- GeZr2SiO8 (Cmmm), Cmm2-type order, 80% pairs of dissimilar atoms: rigid-ion Morse (force field) relative energy vs. the Cmm2 ordering with 60% heteroatomic pairs -12.33 meV per atom